First-principles data

C40 molybdenum disilicide, Pd at an interstitial site (Pdᵢ)
functional: DD-RSH-CAM
distance from the Pd atom to its nearest neighbour, Si (charge 0): 2.14 Å